α-cristobalite SiO2(101) with 4.9 single silanols per nm², band of the bend of OH bonded to B and Hf (mixed with the bend of OH bonded to Hf and Si; the lower in wavenumber of 2 such; one mode per cell) at the reacting site after the step B-O-H* + HfCl4 → B-O-HfCl3* + HCl (earlier: BCl3 binds at O-H and loses Cl as HCl, then H2O replaces the grafted group's Cl with OH, releasing HCl (twice)), 1.6 nm² cell by r2SCAN+rVV10 (remark: such values missed their lab check in r2SCAN+rVV10; the product may have lower forms) → harmonic wavenumber 513 cm-1, harmonic wavenumber with D in place of H 399 cm-1